First-principles data

otherwise H-saturated Si(110) surface, band of the bend of SiH bonded to three Si (mixed with the wag of PH2 bonded to Si; 7 modes per cell) at the reacting site after the step PH3(g) → PH2* + H* (at two bonded surface atoms (bare Si and bare Si)), cell area 1.3 nm² by r²SCAN+rVV10 (remark: the product may have lower forms) → harmonic vibrational frequency (intensity-weighted average) 632 cm^-1, harmonic frequency with H replaced by D 475 cm^-1
amorphous SiO2 with 4.1 OH per nm², band of the antisymmetric Mo-Cl stretch of Cl bonded to Mo (mixed with the skeletal bend at Mo bonded to four Cl and two O; skeletal bend at Si bonded to four O; 2 modes per cell) at the reacting site before the step O-H* + O-MoCl4* → (O)2MoCl3* + HCl (earlier: MoCl5 binds at O-H and loses Cl as HCl), 1.5 nm² cell by DFT-PBEsol (remark: such values missed their lab check in r2SCAN+rVV10; one small patch, and a learned potential made the glass; less sure, as it couples to atoms that were held) → harmonic vibrational frequency (intensity-weighted average) 335 cm^-1